Computed values

At the DFT (LDA) level, wurtzite-structure AlN containing 8.33 at.% magnesium and 8.33 at.% hafnium relative to total cations ((0001) film, 0% epitaxial strain, one Al40Mg4Hf4N48 SQS supercell) (remark: the same calculation in r2SCAN+rVV10 missed its lab check) shows an ε∞ (E ⊥ c) of 4.80 and an ε_∞,∥ of 5.10. At the PBE0-D3(BJ)/SMD//B3LYP-D4 level, the H3PO4-aided reaction of SiF3-NHSiH3 (SiN cluster model) with liquid water to break the Si-N bond (3 added explicit waters, c(etchant) = 1 mol/L, along the associative path) (remark: this method missed its lab check; ωB97M-V's Si-N barriers are far below those from measured etch rates) shows a Gibbs energy of activation at 25 °C taken as the largest increase from the reactants or any preceding minimum of 40.5 kJ/mol and a log10 of the Eyring rate constant per bond (s⁻¹) at 25 °C and 1 M etchant of 5.7. According to r²SCAN (VASP), Bi_Si at the ISF on the (111) plane in cubic carborundum (SiC) (space group F-43m) (q = +1) (remark: not checked against measurements; uncertain by about 0.01 eV from the potential step across the fault) has a dopant segregation energy at the site closest to the fault plane, taken from the side of the polar fault with the lower dopant energy, negative values meaning segregation is favored of 0.113 eV and a dopant segregation energy at the most favorable site near the fault, taken from the side of the polar fault with the lower dopant energy, negative values meaning segregation is favored of 0.060 eV. At the scalar-relativistic CCSD(T) level, a neutral Ne atom interacting with a neutral K atom in vacuum (state: lowest found, energy reference: free atoms) (remark: not checked against measurements) shows a V(r = 0.4 Å) of 913.4 eV, a V(r = 0.45 Å) of 691.5 eV, a V(r = 0.5 Å) of 516.8 eV, a V(r = 0.6 Å) of 288.4 eV, a V(r = 0.7 Å) of 169.2 eV and a V(r = 0.8 Å) of 105.8 eV. According to DD-RSH-CAM, As on N's site in wurtzite InN (space group P63mc) (remark: an unsure finite-size correction; not converged with the cell's size; this method missed its lab check) has a (+/0) CTL above the VBM of 0.38 eV and a (+/0) CTL below the CBM of 0.30 eV. According to PW6B95-D3(BJ)//ωB97X-D3(BJ), the gas-phase abstraction Ir(EtCp)(cod) + H → Ir(cyclo[C(CH2CH2)CHCHCHCH])(cod) + H2 (cod: 1,5-cyclooctadiene) (remark: the same calculation in ωB97M-V missed its lab check on activation energies) has an activation enthalpy at 298 K relative to the separated reactants on the doublet surface of 28.7 kJ/mol. According to HSE06-D3(BJ)//r²SCAN+rVV10, the reaction O-H* + MoO2Cl2 → O-MoO2Cl* + HCl (first ligand exchange) on Si0.5Ge0.5(100), with OH on each dimer's Si and H on its Ge, on alternate sides of the row (surface cell area 1.22 nm²) (remark: r2SCAN+rVV10 missed its lab check on barriers; one random arrangement of the alloy) has an activation energy with respect to the adsorbed reactant of 0.68 eV, an E_TS − E(separated reactants) of -0.32 eV, a barrier for the back reaction of the adsorbed products of 0.73 eV and an E_a,overall incl. desorption (largest energy increase from any state to a later one) of 0.68 eV. According to B2GP-PLYP-D3(BJ)//ωB97X-D3(BJ), F⁻ production by DEA to gas-phase ZnF(OH) with Zn(OH) as the neutral fragment (remark: not checked against measurements) has a thermochemical threshold at 0 K of 1.87 eV. At the r²SCAN+rVV10 level, SiMe3Cl adsorbed on amorphous Si3N4 with 4.3 NH2 and 4.3 NH per nm² (undissociated, 0.86 molecules/nm²) (remark: one small patch, and a learned potential made the glass; the surface is metastable, as it has a lower form) shows a surface deformation energy of 0.01 eV, an adsorbate strain energy (distortion/interaction analysis) of 0.01 eV, an interaction energy of the deformed adsorbate and surface of -0.55 eV and a non-local dispersion part of the adsorption energy of -0.30 eV. According to ωB97M-V//ωB97X-D3(BJ), the gas-phase oxidative addition Pt(acac)2 + NH3 → PtH(acac)2(NH2) (acac: acetylacetonate) (remark: this method missed its lab check on transition metals' reaction enthalpies; a species has a lower, rearranged form) has an enthalpy of reaction at 298 K of 96.5 kJ/mol, a reaction Gibbs energy Δ_rG at 100 °C and 1 bar of 147.2 kJ/mol, a reaction Gibbs energy Δ_rG at 200 °C and 1 bar of 161.0 kJ/mol, a reaction Gibbs energy Δ_rG at 300 °C and 1 bar of 174.7 kJ/mol and a reaction Gibbs energy Δ_rG at 400 °C and 1 bar of 188.2 kJ/mol. At the optB86b-vdW on r²SCAN geometries level, nickel impurity atoms dissolved in orthorhombic titanium disilicide (TiSi2) (space group Fddd) (rich conditions defined by equilibrium with the elemental solids or by vacancy formation energies falling to zero, other intermetallic or compound phases disregarded) (remark: the same calculation in r2SCAN missed its lab check; this route is in doubt) shows an equilibrium E_a for Ti-vacancy-assisted diffusion from the ground-state site, Ti-rich of 9.29 eV and an activation energy for Ti-vacancy-mediated diffusion at equilibrium under Si-rich conditions, referenced to the most stable site of 5.82 eV. At the transition-state theory with Eckart tunneling on r²SCAN-D4//ωB97X-D3(BJ) level, the gas-phase reaction between MoO2F2 and CH3 yielding MoO2F and CH3F by abstraction (remark: not checked against measurements) shows a log10 of the high-pressure-limit rate constant (cm³ molecule⁻¹ s⁻¹) at 100 °C of -25.5, a log10 of the high-pressure-limit rate constant (cm³ molecule⁻¹ s⁻¹) at 200 °C of -22.6, a log10 of the high-pressure-limit rate constant (cm³ molecule⁻¹ s⁻¹) at 300 °C of -20.8 and a log10 of the high-pressure-limit rate constant (cm³ molecule⁻¹ s⁻¹) at 400 °C of -19.6. According to B2GP-PLYP-D3(BJ)//ωB97X-D3(BJ), gaseous ZnEt2(OMe2) (name: (dimethyl ether)diethylzinc) (remark: not checked against measurements; more diffuse functions might bind the anion more; the ion is at best metastable; a dipole-bound anion wouldn't show in this basis) has an adiabatic EA (anion relaxes to weakly associated fragments) of -0.58 eV. At the PBEsol on HSE06 geometries level, the model's 24 In atoms bonded to four As in the In0.5Ga0.5As in a stack of In0.5Ga0.5As(110) with an overlayer of Al2O3 (remark: atoms' shifts narrowly missed their lab check; one small model of the interface; the alloy is an ordered stand-in) shows an average initial-state binding-energy shift ΔE_B of the In 3d level from its mean in the interior of the In0.5Ga0.5As of 0.01 eV, a minimum initial-state In 3d core-level shift relative to the mean line inside the In0.5Ga0.5As of -0.20 eV and a highest initial-state In 3d core-level shift with respect to the mean in the In0.5Ga0.5As interior of 0.17 eV. According to HISS, a Ge dangling bond (backed by two Ge and one O) with added F near the interface of Al2O3 on Ge(001) (0.2 Å into the Ge from interface 2, the lower (001) face of Ge against Al2O3) (remark: one site in one model; the site was built around H, so may be tight; a lower structure may be missing; not checked against measurements) has a detachment energy of fluorine as a free atom, with the charge state staying at 0 of 4.31 eV, a binding energy referenced to a single F atom in vacuum (p-type limit with E_F at the Ge VBM, positive for exothermic binding) of 3.81 eV, a F binding energy with respect to the isolated atom, Fermi energy at the centre of the Ge band gap (positive if binding is favourable) of 4.27 eV and a F binding energy with respect to the isolated atom, Fermi energy at the conduction-band edge of Ge (positive if binding is favourable) of 3.81 eV. At the scalar-relativistic r²SCAN level, a neutral Al atom interacting with a neutral Tl atom in vacuum (unrestricted formalism, lowest electronic state obtained) shows a net number of unpaired electrons at 1.3 Å of 2, a net number of unpaired electrons at 1.4 Å of 2, a net number of unpaired electrons at 1.5 Å of 2, a net number of unpaired electrons at 1.6 Å of 2, a net number of unpaired electrons at 1.8 Å of 2 and a net number of unpaired electrons at 2 Å of 2. At the PBE0-D3(BJ)//ωB97X-D3(BJ) level, the gas-phase dissociation Si(NMe2)2(OMe) → Si(NMe2)(OMe) + NMe2 (remark: not checked against measurements) shows a bond dissociation energy D_0 of 1.91 eV. According to r²SCAN-D4/SMD//B3LYP-D4, the aqueous reaction PH(O)(OCH2CH3)-OCH2CH3 + H3O⁺ (acid hydrolysis of the P-O bond) (3 added explicit waters, c(etchant) = 1 mol/L, along the associative path) (remark: this method missed its lab check; a structure keeps a stray imaginary mode; probably too high, as the hydronium must stay beside the bond) has a product-complex free energy at 25 °C, referenced to the free reactants of 9.5 kJ/mol. At the PBE0-D3(BJ)//ωB97X-D3(BJ) level, gaseous RhH(CO)3 (name: tricarbonylhydridorhodium) (remark: not checked against measurements) shows an IE_v of 8.56 eV, an adiabatic ionisation energy of 8.42 eV, an electron affinity (vertical) of 1.02 eV, an EA (adiabatic) of 1.25 eV and an anion VDE of 2.20 eV. At the LAK on r²SCAN+rVV10 geometries level, 2H-WS2 (space group P63/mmc) with P replacing 2.08% of the S atoms (7.7×10²⁰ cm⁻³) (neutral dopants periodically arranged in the layered bulk, cell fixed to the undoped r2SCAN+rVV10 one, spin-orbit interaction omitted) (remark: the same calculation in HSE06 missed its lab check) shows a hole conductivity effective mass of 0.802 m_e and a bare plasma energy of 1.15 eV. According to r²SCAN+rVV10, a freestanding HfO2 membrane with (001) faces and 6 cation layers, derived from the polar oIII polymorph (Pca2_1) (polar axis ∥ c, biaxial strain ε = -3%, uncapped, P+ and P− faces as in the as-cut film) (remark: not checked against measurements; the film left that phase as it relaxed, and what it became depends on the search; the k-mesh can miss a band edge) has an ionisation energy E_I on the P+ side of 7.77 eV, an ionization energy of the negative polar surface of 7.78 eV, an electron affinity (EA) on the face with positive polarisation charge of 3.41 eV, a χ (P⁻ surface) of 3.43 eV and a calculated band-gap energy (counting any surface states) of 4.36 eV. According to rev-vdW-DF2, the surface reaction CH3CH2OH_ads → CH3CHOH_ads + H_ads on Rh(111) with 6.0 × 10¹⁴ cm⁻² of preadsorbed Cl (1.01 nm² surface supercell) (remark: this method missed its lab check on clean surfaces' barriers) has a transition-state energy relative to the adsorbed reactant of 0.80 eV, a reverse activation energy relative to the separately adsorbed products of 0.54 eV and a transition-state energy relative to that on the clean surface, both referenced to the gas phase of 0.04 eV. At the r²SCAN+rVV10 level, HfCl4 adsorbed on a full inhibitor layer of ethanol (bound by EtOH → C2H5O* + ½ H2; 6.7 per nm²) on bare (100) face of TiN (1.78 nm² surface unit cell) (remark: not checked against measurements) shows a non-dissociative adsorption energy (negative if bound) of -0.38 eV. According to optB88-vdW//rev-vdW-DF2, the surface reaction CH3C(C)NC_ads → CH2C(C)NC_ads + H_ads on CoSi(100), Co/Si termination (remark: the same calculation in rev-vdW-DF2 missed its lab check) has a transition-state energy relative to the adsorbed reactant of 0.76 eV. According to B3LYP-D4/C-PCM, the intermediate in the aqueous cleavage of the Si-H bond of Si-H on the dimer of a nine-atom cage cut from Si(100) and capped with H (a cluster model of silicon) by water (3 further explicit waters, in pure water, associative path; at this point: adduct) has a Si–H distance to the leaving group of 1.497 Å, a length of the new Si-O bond of 1.909 Å and an angle of the new bond relative to the bond to the leaving group of 89 degrees. According to CCSD(T)//PBE0-D3(BJ), the gas-phase reaction Ir(EtCp)(chd) + NH3 → Ir(NH2)(chd) + EtCpH (chd: 1,3-cyclohexadiene) (remark: not checked against measurements; the saddle lies below the separated products; the barrier from the reactants' complex may be much higher) has an apparent enthalpy barrier of the single step at 298 K, relative to infinitely separated reactants of 168.3 kJ/mol. At the LAK on r²SCAN geometries level, an In atom (with a share of the trapped electrons; neighbours O at 2.14, 2.14 and 2.29 Å; nearest metal Zn at 2.63 Å; 3.89 Å from the defect) at interstitial H (charge -1; as a hydroxyl; nearest metals Zn at 2.3 Å, Zn at 2.4 Å, In at 2.5 Å, Zn at 2.8 Å and Zn at 3.1 Å) in amorphous indium gallium zinc oxide with an atomic ratio of In:Ga:Zn = 1:1:2 (remark: such values missed their lab check, which had only other elements; a learned potential made the glass; metals trap two of the electrons, and in HSE06 such forms are almost never as stable as charge +1) shows a ¹¹⁵In C_Q of -295 MHz and an EFG tensor asymmetry of 0.74. At the HISS level, N on O's site in amorphous In-Ga oxide (In:Ga = 2:1) (at an O site originally bonded to Ga at 1.85 Å, In at 2.07 Å, In at 2.11 Å) (remark: a learned potential made the glass; not checked against measurements, and a related check on crystals missed; a single hole may be bound too weakly; one site in one model; may include the glass's own relaxation) shows an effective correlation energy U_eff of 1.04 eV. According to rev-vdW-DF2, the band of the O-H stretch of OH bonded to two Zr (the lower in wavenumber of 2 such; one mode per cell) at the reacting site after the step O-H* + HfCl4 → O-HfCl3* + HCl on hydroxylated monoclinic ZrO2(-111), with 4.5 bridging OH per nm² (1.3 nm² cell) (remark: the product may have lower forms) has an average length of the bonds undergoing the stretching vibration of 0.978 Å. According to HSE06 on r²SCAN geometries, an O atom (bonded to 3 In and 1 Zn; 3.08 Å from the defect) at an O vacancy (charge +2; the missing O was bonded to 2 In and 2 Zn; nearest metals Zn at 2.5 Å, Zn at 2.5 Å, In at 2.5 Å, In at 3.0 Å and Zn at 3.1 Å) in amorphous indium gallium zinc oxide with an atomic ratio of In:Ga:Zn = 2:1:3 (remark: such values missed their lab check; a learned potential made the glass) has a ¹⁷O QCC (C_Q) of 4.10 MHz. At the r²SCAN ΔSCF level, a substitutional O atom adjacent to a substitutional O atom (O_{C}–O_{C}) in cubic carbon (C) (space group Fd-3m) (charge -2, atom: C with 1 O at 1.36 Å and 3 C at 1.51 to 1.58 Å, 1.4 Å from the defect) (remark: such values missed their lab check) shows a C 1s core-level binding energy shift from the defect-free crystal of -0.18 eV, an initial-state contribution to the C 1s core-level shift relative to the perfect crystal of -0.28 eV and a final-state contribution to the C 1s core-level shift relative to the perfect crystal of 0.10 eV. At the spin-polarized r²SCAN+rVV10 on geometries relaxed without spin level, tetragonal (P4mm) PbTiO3(001) sandwiched between RuO2-terminated SrRuO3(001) electrodes under short-circuit conditions (PbO-terminated film of 17 cation planes under -3% biaxial strain, cubic perovskite SrRuO3 electrodes coherently strained to the film, sharp interfaces, monodomain) (remark: the same calculation in HSE06 missed its lab check; sensitive to spin; carriers spilled into the film in r2SCAN+rVV10, so barriers and fields reflect a pinned band edge, not the interface) shows an E_C − E_F at the interface that the polarisation points away from of 1.59 eV, an n-type SBH (polarization into the interface) of -0.25 eV, a hole Schottky barrier height with polarization pointing away from the interface of 0.48 eV and a hole injection barrier at the electrode to which the polarization points of 2.31 eV.